HfSiO4 (I41/amd), Ti on Hf's site next to a vacancy of Hf, charge -2, atom: Ti with 7 O at 1.83 to 2.16 Å, part of the defect / r2SCAN ΔSCF (remark: such values missed their lab check, which had only other elements) / core-level Ti 2p binding-energy shift (relative to Ti on Hf's site at charge 0): -0.85 eV / initial-state part of the Ti 2p shift (relative to Ti on Hf's site at charge 0): -1.07 eV / final-state (screening) part of the Ti 2p shift (relative to Ti on Hf's site at charge 0): 0.22 eV
monoclinic ZrO2(010) between TiN(001) electrodes with 5.5 more O per nm², Ti atom (bonded to 1 H at 1.75 Å and 6 N at 2.12 to 2.27 Å; bonded to the added H; 4.3 Å into the electrode from the electrode's outer plane) at interstitial H (3.3 Å into the electrode from the electrode's outer plane) in a stack / r2SCAN ΔSCF (remark: atoms' shifts narrowly missed their lab check; one small model of the interface; a lower structure may be missing) / core-level Ti 2p binding-energy shift (relative to the same atom without the defect): 0.00 eV
4H-SiC (P63mc), N on C's site next to Ti on Si's site, 4H polytype, charge +1, on the C site with 4 Si at 1.88 to 1.90 Å and the Si site with 4 C at 1.88 to 1.89 Å, atom: Ti with 3 C at 1.98 to 2.01 Å and 1 N at 2.03 Å, part of the defect / HSE06 ΔSCF on r2SCAN geometries (remark: such values missed their lab check, which had only other elements) / core-level Ti 2p binding-energy shift (relative to Ti on Si's site at charge 0): 0.95 eV
monoclinic HfO₂ (P2₁/c, monoclinic), titanium substitutional on hafnium next to a magnesium substitutional on hafnium, charge 0, atom: Ti with 6 O at 1.92 to 2.30 Å, part of the defect / PBEsol ΔSCF on r2SCAN geometries (remark: such values missed their lab check, which had only other elements) / core-level Ti 2p binding-energy shift (relative to Ti on Hf's site at charge 0): -0.14 eV